{"formula": "SiCl(CH3)3* → SiCl(CH3)2* + CH3* on Co(0001)", "xc": "r²SCAN+rVV10//rev-vdW-DF2", "remark": "the same calculation in rev-vdW-DF2 missed its lab check; the path may rise further; only an estimate, as no saddle converged; further bonds break past the saddle", "transition-state energy relative to the adsorbed reactant [eV]": 0.97, "apparent activation energy relative to the gas-phase reactant [eV]": 0.32}
{"formula": "a-InGaZnO4 (low density, 4.75 g/cc)", "case": "In atom (with a share of the trapped electrons; neighbours O at 2.01, 2.19 and 2.31 Å; nearest metal In at 2.72 Å; 2.7 Å from the defect) at interstitial H (charge -1; as a hydroxyl; nearest metals Zn at 2.6 Å, Zn at 2.6 Å, In at 2.7 Å, Ga at 2.8 Å and Ga at 3.1 Å)", "xc": "r2SCAN", "remark": "such values missed their lab check, which had only other elements; a learned potential made the glass; metals trap two of the electrons, and in HSE06 such forms are almost never as stable as charge +1", "¹¹⁵In NQCC (C_Q) [MHz]": -485, "η_Q": 0.47}
{"formula": "substitutional Br at the Al site 4.2 Å below the Al/Ru-terminated RuAl(110) surface", "xc": "rev-vdW-DF2", "perpendicular height of bromine measured from the outermost atoms of the clean surface [Å]": -4.21, "off-centre displacement of the bromine atom [Å]": 0.00, "distance from the bromine atom to its nearest ruthenium neighbor [Å]": 2.56, "distance from the bromine atom to its nearest aluminum neighbor [Å]": 3.09, "Bader charge on Br [e]": -0.24, "Δr_max (host atoms) [Å]": 0.12}
{"formula": "Cu3Al", "sg": "Pmmn, No. 59", "case": "0.2 at.% excess Al, with the a axis shorter than b", "xc": "RPBE + transition-state theory with r²SCAN vibrations", "remark": "the same calculation in r2SCAN missed its lab check on diffusion in compounds; leaves out a mechanism that could be faster; a lower path may exist", "activation energy for net-transport (non-tracer) diffusion of Cu along the c axis at 300 °C [eV]": 1.55, "log₁₀(D_c / cm² s⁻¹) for net Cu transport at 100 °C (non-tracer)": -22.7, "log₁₀(D_c / cm² s⁻¹) for net Cu transport at 300 °C (non-tracer)": -15.5, "log₁₀(D_c / cm² s⁻¹) for net Cu transport at 400 °C (non-tracer)": -13.4}
{"formula": "clean (111) facet of Cu2O", "case": "ordered monolayer of the alcohol C12H26O (R-OH → RO* + H*, R = dodecyl, H* on a surface anion), 4.84 molecules per nm², 3 per cell", "xc": "r²SCAN+rVV10 on rev-vdW-DF2 geometries", "remark": "this kind of calculation missed its lab check; such changes were mostly too negative; a non-stoichiometric surface may be more stable; not every molecule is bonded to the surface; protons moved, so the layer isn't quite the equation's product; includes a rearrangement of the surface", "work function change upon coating (vacuum level shift, no band bending) [eV]": -1.64}
{"formula": "Ru(PF2)2(PF3)2* → Ru(PF2)(PF3)2* + PF2* on Ru(0001)", "xc": "harmonic transition-state theory on r²SCAN+rVV10//rev-vdW-DF2", "remark": "the same calculation in rev-vdW-DF2 missed its lab check on barriers", "log10(k_f/s⁻¹) at 200 °C": 9.8, "log10(k_f/s⁻¹) at 300 °C": 10.3, "log10(k_f/s⁻¹) at 400 °C": 10.7, "log10 k_b (s⁻¹ per site, unit coverages) at 300 °C": 11.3}
{"formula": "Ta(CH3)Cl adsorbed on the (110) facet of Al3Ta with Al as the terminating layer", "xc": "rev-vdW-DF2", "remark": "this method missed its lab check", "reaction energy to form it from solid tantalum and gaseous CH4, HCl and H2 [eV]": -0.23}
{"formula": "Ru at the Σ9 (111)/(-1-15)[1-10] asymmetric tilt grain boundary in fcc Cu", "case": "one solute atom per 1.00 nm²", "xc": "PBEsol", "remark": "only its sign in r2SCAN was checked against measurements", "change in Griffith work of interfacial separation per solute atom (Rice-Wang, negative if embrittling), solute at the energetically preferred site on either fracture surface [eV]": 0.12}